Calculated properties

Crystal & Method & Shortest bond between an Mo atom of the adsorbate and an Mo atom of the surface [angstrom] & Shortest C-Mo distance (adsorbate C, surface Mo) [angstrom] & Shortest H-Mo distance (adsorbate H, surface Mo) [angstrom] & Longest C-H bond length in the adsorbate [angstrom] & Adsorbate Mo–C bond length [angstrom] & Longest intra-adsorbate C-C bond length [angstrom] \\
\hline
Mo(CH2CHCH2) adsorbed on Mo(110) & rev-vdW-DF2 & 2.39 & 2.14 & 2.14 & 1.14 & 2.47 & 1.49 \\